Computed values

According to HSE06, Ge2BiSbS5 [Cm] has a computed E_gap of 0.69 eV.